compound	space group	functional	net magnetization [μB/atom]
titanium ditelluride	R3m	r²SCAN+D4	0.00
Y₂Ir	Pnnm	r²SCAN	0.00